Calculated properties

DFT-HSE06 predicts that tetragonal HfRh₂Ni (P4/mmm, #123) has a bulk modulus of 225 GPa.

revTPSS predicts that trigonal In₂Au₂Pd (P-3m1, #164) (remark: doubtful: it includes the strain energy of another functional's geometry) has an energy of formation of -0.17 eV per atom.